1. monoclinic HfO2 (P21/c), Ba on Hf's site next to Zr on Hf's site, charge -1, spin 1/2, about C1 symmetry, nucleus: Hf with 7 O at 2.04 to 2.21 Å, 2.16 Å from the atom with the most spin: DD-PBE0 on HSE06 geometries (remark: this charge is never the stable one; the isotropic part lacks core polarization) A_iso(¹⁷⁷Hf) -9.24 MHz, ¹⁷⁷Hf dipolar HFC A_dip (A∥ = A_iso + 2A_dip) -0.48 MHz